formula  case  method  remark  result
non-crystalline SiO₂ carrying 4.1 OH per nm² of surface  C atom (in C5H13O2Si; bonded to 2 H and 2 C) of the adsorbed product of the step O-H* + Si(nPr)(OMe)3 → O-Si(nPr)(OMe)2* + MeOH, adsorbed at an areal density of 0.69/nm²  r2SCAN on r2SCAN+rVV10 geometries  one small patch, and a learned potential made the glass; the surface is metastable, as it has a lower form; the product may have lower forms  ground-state q_Bader(C) 0.09 e; Bader charge on core-ionised C, counting the hole's positive charge -1.05 e; adsorbate's uptake of Bader electrons in response to core ionisation (overstates the charge transfer) 0.06
heavily C-doped Si₃Ge (P-4m2) with 6.25% substitution on the Ge sublattice (7.5×10²⁰ cm⁻³)  ordered alloy, neutral dopants in a periodic supercell, undoped r2SCAN lattice parameters, without SOC  HSE06 on r2SCAN geometries  not checked against measurements  v_doped/v_undoped (conduction band velocity, supercell folding corrected, at the filling level for one electron per dopant) 0.97; unfolded CB spectral weight at EF assuming 1 e⁻ per dopant 92 %; projection of the conduction band onto C atoms at the Fermi energy for one electron per dopant atom 1.6 %; host CB weight on the substitution site before doping (at EF for one electron per dopant) 1.7 %
non-crystalline Al₂O₃ with 7.2 surface OH groups per square nanometer  trimethylindium adsorbed, 1.11 nm² supercell, gas pressure 10 Pa  transition-state theory on r2SCAN+rVV10  not checked against measurements; includes a surface proton's move; one patch of a glass that a learned potential made; the slab has a lower form  log10 of the equilibrium fractional coverage by the intact molecule at 250 °C, ignoring reactions -2.2
bond scission of adsorbed W(C₂H₅)F₄ that gives W(C₂H₅)F₃* and F* on tungsten (110)  -  rev-vdW-DF2  this method puts whole depositions too far uphill  reaction energy relative to isolated adsorbed species, without coadsorbate interactions -0.48 eV